Nb on Rh's site at the 1/2⟨110⟩ edge dislocation in Rh (space group Fm-3m) (Burgers vector 1/2⟨110⟩, line along ⟨112⟩, glide plane (111), one defect per 9.3 Å of line) was studied in GGA-PBEsol, where its shortest interatomic distance to Nb at the core equals 2.63 angstrom, its Löwdin atomic charge of Nb at the dislocation core equals 0.27 e, its core-centre distance of the minimum-energy site equals 4.3 angstrom and its percentage excess in Voronoi volume at its preferred site in the pristine core equals 4.8 %.
Within GGA-PBEsol, Nb on Ru's site at the basal ⟨a⟩ edge dislocation in Ru (space group P63/mmc) (Burgers vector 1/3⟨11-20⟩, line along ⟨1-100⟩, glide plane (0001), one defect per 9.3 Å of line) is found to have a bulk value of the shortest Nb bond length of 2.66 angstrom and a Löwdin charge of Nb in the bulk of 0.15 e.
Within r²SCAN, Nb on Ti's site at the I2 stacking fault on (0001) in titanium (Ti) (space group No. 194) is found to have a shortest interatomic distance from Nb at the site adjacent to the fault plane (closest site) of 2.903 angstrom, a Nb nearest-neighbour distance far from the fault plane of 2.897 angstrom and a defect relaxation volume away from the fault, in the bulk-like region of 1.2 Å^3.